First-principles data

transition-state theory on HSE06-D3(BJ)//r2SCAN+rVV10 predicts that the reaction O-H* + Hf(NMe2)4 → O-Hf(NMe2)3* + HNMe2 (Hf(NMe2)4 = tetrakis(dimethylamido)hafnium) at a full inhibitor layer of (3-aminopropyl)triethoxysilane (bound by APTES + H* → SiC7H18NO2* + C2H6O; 1.7 per nm²) on amorphous HfO<sub>2</sub> with 6.7 OH/nm² (in-plane cell area 1.19 nm², pressure of the gas 10 Pa) (remark: not checked against measurements; from a constrained structure, not a true saddle; one patch of a glass that a learned potential made; the separated products may be too high; the true top may be higher; with estimated vibrations) has a log10 of the site-normalized net reaction rate in s⁻¹ at 150 °C, with competing channels neglected of -16.4, a log10 of the site-normalized net reaction rate in s⁻¹ at 250 °C, with competing channels neglected of -14.3 and a log10 of the site-normalized net reaction rate in s⁻¹ at 350 °C, with competing channels neglected of -12.9.
transition-state theory on rev-vdW-DF2//r2SCAN+rVV10 gives the reaction [C11H19O2]* + Ru(EtCp)2 → EtCp* + [C11H19O2]Ru(EtCp)* (Ru(EtCp)2 = bis(ethylcyclopentadienyl)ruthenium) at a full inhibitor layer of 2,2,6,6-tetramethyl-3,5-heptanedione (enol) (bound by Hthd → C11H19O2* + ½ H2; 1.7 per nm²), less one molecule per cell, on bare TiN(100) (1.78 nm² cell, gas at 10 Pa) (remark: not checked against measurements; from a constrained structure, not a true saddle; its electronic state is in doubt; the final products' energy is unknown; with estimated vibrations) a log10 of the site-normalized net reaction rate in s⁻¹ at 150 °C, with competing channels neglected of -53.8, a log10 of the site-normalized net reaction rate in s⁻¹ at 250 °C, with competing channels neglected of -43.8 and a log10 of the site-normalized net reaction rate in s⁻¹ at 350 °C, with competing channels neglected of -36.9.